First-principles data

F8MgO2V2 [C2/m] / HISS / calculated direct band gap 6.413 eV